SnZrNb2S8 in P2/m | DFT-r2SCAN | density of states within about 0.4 eV of the Fermi level: 0.424 states/eV per atom
trigonal Ca3 N2(11-20) surface in P-3m1, No. 164, 9.6 Å thick film | WC (remark: doubtful: it includes the strain energy of another functional's geometry) | surface energy: 1.14 J/m2
trigonal Au1 Co1 In3(11-20) surface in P3m1, No. 156, 6.7 Å thick film | DFT-PBEsol | calculated band gap: 0.00 eV
monoclinic Fe1 Ni1 Pt1 in C2, No. 5 | EAM (force field) | shear modulus (Hill average): 47.86 GPa | Young's modulus (Hill average): 132.6 GPa | Poisson's ratio (Hill average): 0.385 | longitudinal speed of sound in a polycrystal: 4.227 km/s | transverse speed of sound in a polycrystal: 1.826 km/s | elastic Debye temperature: 268.7 K
tetragonal Cr3 V5(110) surface in P4/mmm, No. 123, 4.1 Å thick film | DFT-HSE06 (remark: doubtful: it includes the strain energy of another functional's geometry) | surface energy: 3.09 J/m2
chalcopyrite CdSiSb2(110) surface, 4.5 Å thick film | DFT-HSE06 | ionization energy: 5.34 eV
monoclinic Mo2 V1 in C2/m, No. 12 | PET-MAD-S 1.6 (machine-learned potential) | shear modulus (Hill average): 87.36 GPa | Young's modulus (Hill average): 227.0 GPa | Poisson's ratio (Hill average): 0.299 | longitudinal speed of sound in a polycrystal: 5.809 km/s | transverse speed of sound in a polycrystal: 3.110 km/s | elastic Debye temperature: 420.4 K
Sc4RhAu2Ag in R-3m, (10-10) surface, 6.8 Å film | N12 | work function: 3.09 eV